First-principles data

| formula | symmetry | system | functional | remark | ¹⁷⁷Hf Fermi contact hyperfine interaction [MHz] | ¹⁷⁷Hf dipolar HFC A_dip (A∥ = A_iso + 2A_dip) [MHz] |
|---|---|---|---|---|---|---|
| baddeleyite-type hafnium dioxide | - | Sn–Sc defect pair (Sn_Hf–Sc_Hf), charge 0, spin 1/2, about C1 symmetry, nucleus: Hf with 7 O at 2.03 to 2.21 Å, 2.14 Å from the atom with the most spin | DD-PBE0 on HSE06 geometries | the isotropic part lacks core polarization | -18.3 | -0.76 |
| HfZrO4 | Pc | F on O's site next to Mg on Hf's site, polar orthorhombic phase, Hf and Zr in alternate (001) planes, charge 0, spin 1/2, on the O site with 1 Hf and 2 Zr at a mean 2.11 Å, about C1 symmetry, nucleus: Hf with 7 O at 2.02 to 2.26 Å, 2.26 Å from the atom with the most spin | PBEsol on HSE06 geometries | this charge is never the stable one; the isotropic part lacks core polarization | -12.4 | -0.33 |